First-principles data

[DFT-r2SCAN] Sc3Ni2Ir (space group P4/mmm): avg. Bader charge (Sc) = 1.54 e, avg. Bader charge (Ni) = -1.41 e, avg. Bader charge (Ir) = -1.79 e
[DFT-HSE06] Ca4UN4 (space group C2/m): theoretical minimum direct band gap = 1.28 eV
[DFT-r2SCAN] ordered NiGe0.5Si0.5 (space group Pmn2_1): C44 = 129 GPa, C55 = 98.1 GPa, C66 = 126 GPa
[DFT-r2SCAN] Ca3Ac2Sb3O14 (space group C2/m): avg. Bader charge (Ca) = 1.62 e, avg. Bader charge (Ac) = 2.31 e, avg. Bader charge (Sb) = 3.07 e, avg. Bader charge (O) = -1.33 e